Calculated properties

tetragonal CoNiPt₄ in #123 by r²SCAN -> interband contribution to ε2 at 3 eV 13, interband contribution to ε2 at 5 eV 5.7
rhombohedral N in #167 by r2SCAN+rVV10 -> closest N–N contact distance 1.09 Å